Computed values

Task: estimate the r2SCAN+U result for RbMgCl3 in P63/mmc.
Answer: formation energy -2.22 eV/atom

Q: What does DFT (r2SCAN) give for Fe3GaSi2 in P212121?
A: The formation energy is -0.16 eV/atom.